First-principles data

binary-encounter-Bethe (BEB) theory on Hartree-Fock orbitals with an ωB97M-V threshold run on gaseous GeMe2(iPr), name: isopropyldimethylgermanium (remark: not checked against measurements) finished: electron-impact total ionization cross section (TICS) at 8 eV = 0.198 Å², electron-impact total ionization cross section (TICS) at 10 eV = 0.613 Å², electron-impact total ionization cross section (TICS) at 12 eV = 1.28 Å², electron-impact total ionization cross section (TICS) at 15 eV = 2.75 Å², electron-impact total ionization cross section (TICS) at 20 eV = 6.84 Å², electron-impact total ionization cross section (TICS) at 30 eV = 12.6 Å²
optB88-vdW//rev-vdW-DF2 run on the reaction MoO(C2H5)Cl2* → MoOCl2* + C2H5* on Mo(110) (remark: the same calculation in rev-vdW-DF2 missed its lab check; the saddle is mainly another motion than the bond's breaking; further bonds break past the saddle) finished: transition-state energy relative to the adsorbed reactant = 0.32 eV
CCSD(T)//ωB97X-D3(BJ) run on gas-phase dissociative ionization e⁻ + 1,3,5-C6H3F3 → C6H2F3 (SMILES Fc1[c]c(F)cc(F)c1) + H⁺ + 2 e⁻, parent molecule: 1,3,5-trifluorobenzene finished: reaction threshold energy from thermochemistry at 0 K = 18.67 eV
r²SCAN+rVV10 run on Hf(NMe2)4 adsorbed on bare AlN(10-10), coverage 0.59 per nm², intact (remark: partly dissociated, with a bond stretched by over 18%) finished: energy cost of deforming the surface to its adsorbed geometry = 1.87 eV, adsorbate deformation energy = 5.13 eV, interaction energy between the deformed adsorbate and the deformed surface = -12.75 eV, change in nonlocal dispersion energy on adsorption = -1.12 eV
ωB97M-V/SMD//B3LYP-D4 run on aqueous-phase F⁻ attack that cleaves the Si–N bond of the SiN_x model cluster Si(OH)3-NH2, 4 further explicit waters, etchant at 1 mol/L, associative path (remark: this method missed its lab check; the change with temperature is unreliable; ωB97M-V's Si-N barriers are far below those from measured etch rates) finished: ΔG‡ at 80 °C (maximum rise in G from the reactants or any prior minimum) = 53.1 kJ/mol, log10 of the per-bond transition state theory rate in s⁻¹ at 80 °C in 1 M etchant = 5.0
RPBE//r²SCAN+rVV10 run on bare NiAl(110), reaction aniline → NHPh* + H* (by N-H scission), 0.92 nm² cell (remark: not checked against measurements) finished: reaction energy to the adsorbed products, relative to the separated reactants = 0.38 eV
HISS + transition-state theory with r²SCAN prefactors run on oxygen vacancy in amorphous indium–zinc oxide (In:Zn atomic ratio 1:2), 156-atom sample no. 4 (remark: a learned potential made the glass; not checked against measurements) finished: log10 of the defect diffusion coefficient in cm²/s for charge state +2 at 100 °C = -17.3, log10 of the defect diffusion coefficient in cm²/s for charge state +2 at 200 °C = -14.2, log10 of the defect diffusion coefficient in cm²/s for charge state +2 at 300 °C = -12.2, log10 of the defect diffusion coefficient in cm²/s for charge state +2 at 400 °C = -10.8
scalar-relativistic ωB97M-V run on two-atom system of uncharged Ag and Au in free space, lowest electronic state found, head-on collision, by centre-of-mass energy (remark: not checked against measurements) finished: minimum internuclear distance at a collision energy of 1 eV = 2.022 angstrom, minimum internuclear distance at a collision energy of 3 eV = 1.927 angstrom, minimum internuclear distance at a collision energy of 10 eV = 1.749 angstrom, minimum internuclear distance at a collision energy of 30 eV = 1.529 angstrom, minimum internuclear distance at a collision energy of 100 eV = 1.252 angstrom, minimum internuclear distance at a collision energy of 300 eV = 0.997 angstrom
r²SCAN-D4/SMD//B3LYP-D4 run on wet-etch step in which aqueous H2F3⁻ breaks the Si-O bond of the SiO2 cluster model Si(OH)2F-OSiH3, 3 further explicit waters, etchant at 1 mol/L, associative path (remark: this method missed its lab check; the change with temperature is unreliable) finished: log10 of the per-bond transition state theory rate in s⁻¹ at 80 °C in 1 M etchant = 7.8
PBE0-D3(BJ)/SMD//B3LYP-D4 with no outer waters run on the aqueous conversion of [Ni(NO3)(OH)(H2O)4] (octahedral, triplet, ligand bound by 1 O) to [Ni(NO3)(OH)(H2O)3] (octahedral, triplet, ligand bound by 2 O), balanced by liquid water; ligand, in any protonation state: nitrate (remark: not checked against measurements) finished: ΔG°(25 °C) = -5.0 kJ/mol
r²SCAN+rVV10 run on amorphous carbon-doped silicon oxide (SiCOH) with a methyl/Si molar ratio of unity (represented by Si22C22O33H66), reaction Si-O + HF → Si-F + H-O of one molecule with one Si-O bond, at one 1.64 Å bond picked for a low transition state, with the attacked Si bonded to 2 O and 2 C, and the leaving O to 2 Si at an angle of 137° to the bond, in the product (remark: the glass is a bond-switching model) finished: interatomic distance from the attacked Si center to the leaving-group O = 3.31 angstrom, distance between the attacked Si and the F of the molecule = 1.63 angstrom, distance between the attacking molecule's fluorine and the transferring hydrogen = 1.79 angstrom, O···H distance (leaving atom to transferred atom) = 0.97 angstrom
HSE06 on r²SCAN geometries run on low-density amorphous structure of InGaZnO4 at 4.75 grams per cubic centimetre, O atom (bonded to 1 In, 1 Ga and 1 Zn; 3.77 Å from the defect) at interstitial H (charge -1; as a hydroxyl; nearest metals Ga at 2.3 Å, Zn at 2.5 Å, Ga at 2.7 Å, Ga at 2.8 Å and Zn at 3.0 Å) (remark: such values missed their lab check; a learned potential made the glass; it may ionize in a larger cell; metals trap two of the electrons, and in HSE06 such forms are almost never as stable as charge +1; includes a lasting rearrangement of the glass) finished: ¹⁷O QCC (C_Q) = 6.35 MHz
scalar-relativistic r²SCAN run on two-atom system of uncharged Y and Lu in free space, lowest electronic state found, spin-unrestricted finished: N↑ − N↓ at 0.35 Å separation = 2, N↑ − N↓ at 0.4 Å separation = 2, N↑ − N↓ at 0.45 Å separation = 2, N↑ − N↓ at 0.5 Å separation = 2, N↑ − N↓ at 0.6 Å separation = 2, N↑ − N↓ at 0.7 Å separation = 2
HSE06 ΔSCF on r²SCAN geometries run on amorphous mixed oxide of indium, gallium and zinc in the atomic proportions 3:1:1, In atom (with a share of the trapped electrons; neighbours O at 2.01, 2.15, 2.17 and 2.36 Å; nearest metal Ga at 2.63 Å; 1.63 Å from the defect) at an O vacancy holding one H (charge -1; as H on metal; the missing O was bonded to 2 In and 2 Zn; nearest metals Ga at 1.6 Å, In at 1.6 Å, Zn at 2.1 Å, Ga at 3.2 Å and Zn at 3.4 Å) (remark: not checked against measurements; a learned potential made the glass; it may ionize in a larger cell; metals trap two of the electrons, and in HSE06 such forms are almost never as stable as charge +1; without the cell's charged background, about 0.2 eV higher per unit of positive charge) finished: In 3d core-level binding energy shift relative to the In average in the defect-free film = -0.86 eV
rev-vdW-DF2 run on otherwise H-covered Si(001)-2×1, band of the Si-Cl stretch of Cl bonded to Si (2 modes per cell) at the reacting site after the step SiH2Cl2(g) → SiH2Cl* + Cl* (at the two atoms of one dimer (bare Si and bare Ge)), 2.4 nm² cell (remark: not checked against measurements; the product may have lower forms) finished: infrared intensity per cell for polarization perpendicular to the surface = 54 km/mol
rev-vdW-DF2 run on CHCHCCHCH adspecies on the Al termination of CuAl2(001) (theta phase) (remark: this method missed its lab check) finished: reaction energy of formation from gaseous CH4 and gaseous H2 = 5.29 eV